V_O + H near the interface of a-HfO2 on a-Al2O3, 1.9 angstroms inside the Al2O3 (amorphous) from interface 1; r2SCAN (remark: one site in one model; a lower structure may be missing; binding against interstitial H probably comes from the glass's unlike sites, not an attraction; not checked against measurements); binding energy (positive if bound) relative to interstitial H 4.6 Å into the amorphous Al2O3 (Fermi level at mid-gap of amorphous HfO2) 0.61 eV